First-principles data

Calculations on Hf5Al2C3 [R-3m] (-1.2% biaxial strain in the (0001) plane) with DFT (PBE) yield a strain along the (0001) plane normal of 0.620 %.
With PBE+U, we obtain for trigonal Ni3ZnNb2O9 (nickel zinc niobium oxide) [P3c1] a formation enthalpy of -2.15 eV per atom.